Calculated properties

Within r2SCAN, an O atom (bonded to 2 In and 1 Ga; 3.17 Å from the defect) at an O vacancy holding one H (charge -1; as H on metal; the missing O was bonded to 2 In and 1 Ga; nearest metals In at 1.8 Å, Ga at 2.1 Å, In at 2.4 Å, In at 3.5 Å and Ga at 3.5 Å) in amorphous phase of InGaZnO₄ (270 K/ps quench) (remark: such values missed their lab check; a learned potential made the glass; it may ionize in a larger cell; metals trap two of the electrons, and in HSE06 such forms are almost never as stable as charge +1) is found to have a quadrupole coupling C_Q of ¹⁷O of 4.62 MHz and a field-gradient asymmetry η of 0.89.